Calculated properties

According to r2SCAN+D3(BJ), CBr4N2S3 (space group Pna21) (at 1 GPa) has a cell volume per atom of 22.2 Å3/atom.
According to rev-vdW-DF2, VSe2 (space group R-3m) (on the lattice of SnSe2) has a mean density of states in a window of roughly ±0.2 eV centred on EF of 1.265 states/eV per atom, a spin polarization near the Fermi level of 83.12 % and a largest single-site spin moment (m_max) of 1.453 Bohr magnetons.
At the r²SCAN level, ZrVCu2Pb4 (space group P4mm) shows a cell volume per atom of 21.4 Å3/atom.
According to HSE06@PBE, SrC2 (space group P-1) has a calculated energy band gap of 3.02 eV.
At the GGA-PBEsol level, Ca2CdZnSe4 (space group I-42m) shows a formation energy from the elements of -1.12 eV/atom.
According to r²SCAN, CuAl2S3I (space group Cm) has an electron effective mass m* of 0.52 m₀.
According to rev-vdW-DF2, Pb2AlTaO6 (space group R-3) has a direction-averaged hole mass mh (harmonic mean) of 0.646 m₀.
According to BEEF-vdW, Ba3BiAs4 (space group Immm) (remark: doubtful) has a mean density of states in a window of roughly ±0.2 eV centred on EF of 0.364 states/eV per atom.